Simulation summary

Calculations on gaseous CH2FCH2F (name: 1,2-difluoroethane) with CCSD(T)//ωB97X-D3(BJ) yield an IP_vert of 12.69 eV and an AIE of 11.45 eV.
With r2SCAN+rVV10, we obtain for the reaction Zn (adatom) + In (top layer) → Zn (top layer) + In (adatom) (incorporation of an adatom) on InN(112̄0) surface without adsorbates (slab model with a 1.40 nm² lateral cell) a mean length of the bonds between the zinc adatom and neighbouring substrate atoms of 2.52 Å and an average bond length between Zn in the topmost layer and the host atoms of 1.96 Å.
Calculations on the Si_{N}-Si_{N} complex in beta-silicon nitride (#176) (charge 0, on the N site with 3 Si at 1.73 Å, atom: Si with 4 Si at 2.17 to 2.25 Å, part of the defect) with PBEsol ΔSCF on r2SCAN geometries (remark: such values missed their lab check; the frozen core may make Si's shifts 10 to 20% too large) yield a ΔBE(Si 2p) vs. defect-free bulk of -3.95 eV.
With transition-state theory on r2SCAN+rVV10, we obtain for the etch step (*O)3Si(OH) + HF(g) + MeOH(g) → (*O)3SiF + CH3OH(g) + H2O(g) (HF replacing OH, with MeOH as the proton's relay) on OH-terminated a-SiO₂, 4.1 OH/nm² (initial d(Si–O) = 1.59, 1.61, 1.64, 1.65 Å at one Si site, 1.45 nm² supercell) (remark: this method missed its lab check on barriers; one patch of a glass that a learned potential made; one site of one small amorphous model; the products lie above the transition state; the surface is metastable, as it has a lower form) a log10 of the unimolecular rate constant in s⁻¹ at 25 °C, adsorbed state to transition state of -3.1, a log10 of the unimolecular rate constant in s⁻¹ at 250 °C, adsorbed state to transition state of 3.3 and a log10 of the unimolecular rate constant in s⁻¹ at 600 °C, adsorbed state to transition state of 6.7.
With PBEsol on HSE06 geometries, we obtain for the Te_{Si}-V_{Si} complex in diamond cubic silicon (charge -1, spin 1/2, about Cs symmetry, nucleus: Si with 4 Si at 2.36 to 2.39 Å, 4.05 Å from the atom with the most spin, mean of 2 alike) (remark: the isotropic part lacks core polarization) a ²⁹Si isotropic hyperfine coupling constant of -14.8 MHz and a ²⁹Si dipolar hyperfine coupling T (A∥ = a_iso + 2T) of -3.34 MHz.
With HSE06 + one-dimensional multiphonon theory, we obtain for vanadium (V, which isn't a vacancy) on Si's site in 4H-SiC (P63mc) (on the quasi-cubic site of Si, net spin 1 μB at charge 0 and 2 μB at charge -1) (remark: other routes probably dominate; such values missed their lab check badly, and real capture can be far faster) a direct multiphonon electron capture cross-section at 300 K, charge state 0 of 5.7e-20 cm², a direct multiphonon electron capture cross-section at 150 K, charge state 0 of 6.8e-20 cm², a direct multiphonon electron capture cross-section at 450 K, charge state 0 of 6.9e-20 cm², a nonradiative electron capture coefficient at 300 K, direct multiphonon emission, for a center initially in charge state 0 of 1.1e-12 cm³/s and an activation energy of the electron capture cross-section near 300 K, charge state 0 of 0.00 eV.
With rev-vdW-DF2, we obtain for the decomposition of surface-bound CH₂C(C)CH to surface-bound CH₂C(C)C and hydrogen adatom on Ru(0001) (remark: this method missed its lab check) an activation barrier relative to the adsorbed reactant of 0.74 eV.
With ωB97X-D3(BJ), we obtain for gaseous Si(iBu)Cl3 (name: trichloro(isobutyl)silane) a Si(center)–C(ligand) distance of 1.848 Å, a Si(center)–Cl(ligand) distance of 2.038 Å, a smallest ∠(C–Si–Cl) of 110 °, a max. bond angle C-Si-Cl of 113 °, a smallest Cl–Si–Cl valence angle of 107 ° and a maximum Cl-Si-Cl angle of 108 °.
With ωB97X-D3(BJ), we obtain for gaseous SiHEt2⁻ (singlet, anion of: diethylhydridosilicon) a stockholder (Hirshfeld) charge on Si of -0.24 e, a Hirshfeld charge on the terminal H atom bonded to the central Si of -0.16 e and a charge per ethyl group (Hirshfeld) of -0.30 e.
Calculations on an O atom (bonded to 1 In and 2 Ga at 1.84 to 2.21 Å) in In-Ga-O in the amorphous phase (In:Ga at. ratio 1:5) (quenched structure 2, no defects) with DFT (r2SCAN) (remark: such values missed their lab check; a learned potential made the glass) yield a ¹⁷O quadrupole coupling constant (C_Q) of 5.48 MHz and a η (EFG) of 0.21.
With harmonic transition-state theory on optB88-vdW//rev-vdW-DF2, we obtain for CCCHCO* → CHCC* + CO* on Co(0001) (remark: the same calculation in rev-vdW-DF2 missed its lab check on barriers) a log10 k_fwd (s⁻¹) at 200 °C of 8.2, a log10 k_fwd (s⁻¹) at 300 °C of 9.2, a log10 k_fwd (s⁻¹) at 400 °C of 9.9 and a log10 of the reverse rate coefficient in s⁻¹ per surface site at 300 °C, for unit coverages of the reacting species of 4.7.
With ωB97M-V//PBE0-D3(BJ), we obtain for the gas-phase reaction WCl5 + NH3 → WCl4(NH2) + HCl (remark: not checked against measurements; spin-orbit coupling is treated only roughly; the barrier from the reactants' complex may be much higher) an enthalpy of activation at 298 K (one step, relative to separated reactants) of 15.2 kJ/mol, a one-step free-energy barrier at T = 298 K and p = 1 bar, measured from the isolated reactants of 59 kJ/mol, a one-step free-energy barrier at T = 500 K and p = 1 bar, measured from the isolated reactants of 90 kJ/mol and a one-step free-energy barrier at T = 700 K and p = 1 bar, measured from the isolated reactants of 119 kJ/mol.
Calculations on the Si(NHSiH₃)₂(OH)-NHSiH₃ + NH₃ reaction in water (Si–N bond breaking, silicon nitride cluster model) (3 extra explicit H2O, [etchant] = 1 M, associative pathway) with ωB97M-V/C-PCM//B3LYP-D4 (remark: this method missed its lab check; ωB97M-V's Si-N barriers are far below those from measured etch rates) yield an activation free energy at 25 °C (largest rise from the reactants or any earlier minimum) of 104.0 kJ/mol and a log10(k_Eyring/s⁻¹) per bond at 25 °C with 1 mol/L etchant of -5.4.
With scalar-relativistic ωB97M-V, we obtain for a neutral Ar atom interacting with a neutral Au atom in vacuum (lowest-energy state found, zero impact parameter, as a function of c.m. collision energy) (remark: not checked against measurements) an internuclear separation at closest approach for E = 1000 eV of 0.619 Å and an internuclear separation at closest approach for E = 3000 eV of 0.4353 Å.
With DFT (r2SCAN), we obtain for Ge (Fd-3m) with Bi on 0.781% of the Ge sites (3.4×10²⁰ cm⁻³) (periodic array of neutral dopants, at the undoped r2SCAN lattice, no spin-orbit coupling, conduction band edge taken at L) (remark: the same calculation in HSE06 missed its lab check; the sampled k-points may miss some valleys) an increase in the absorption threshold energy on adding the same number of electrons to the undoped host in jellium of 0.370 eV, a conductivity effective mass of the undoped host with an equal electron concentration in jellium of 0.145 m_e and an unscreened plasma energy ħω_p of the undoped host at the same electron density in jellium of 1.80 eV.
With PBE0-D3(BJ)/SMD//B3LYP-D4, we obtain for the aqueous cleavage of the Si-B bond of Si(OH)3-BH3⁻ (a cluster model of boron-doped silicon) by HF (microsolvated by 3 additional H2O, c(etchant) = 1 mol/L, direct path without an adduct) (remark: this method missed its lab check; the change with temperature is unreliable) a log10(k_Eyring/s⁻¹) per bond at 80 °C with 1 mol/L etchant of 1.3.